Calculated properties

[SG4] Ag₂CdGeSeTe₃ [#8], uniaxially strained by +2% along [100], zero transverse strain: min. optical phonon freq. at Γ (imag. as negative) = 26.33 cm-1